Calculated properties

PBEsol on HSE06 geometries gives hydrogen at an interstitial site complexed with an aluminum atom occupying a titanium lattice site in rutile TiO2 (P4_2/mnm, tetragonal) (charge -1, spin 1/2, about C1 symmetry, nucleus: Ti with 6 O at 1.87 to 2.05 Å, 2.89 Å from the atom with the most spin) (remark: hardly checked against measurements for such a metal; the orbital term is left out, and may be large) an axial ⁴⁷Ti hyperfine coupling b (A∥ = a + 2b) of -1.38 MHz.
DD-PBE0 on HSE06 geometries gives a titanium atom occupying a hafnium lattice site complexed with a fluorine atom occupying an oxygen lattice site in polar orthorhombic HfO2 (Pca2_1, orthorhombic) (charge -1, spin 1, on the O site with 3 Hf at a mean 2.10 Å, about C1 symmetry, nucleus: Ti with 6 O at 2.16 to 2.39 Å and 1 F at 2.20 Å, part of the defect and with the most spin) (remark: transition-metal guests' couplings missed their lab check; the electron may be partly the host's own; the orbital term is left out, and may be large) an axial ⁴⁷Ti hyperfine coupling b (A∥ = a + 2b) of -2.38 MHz.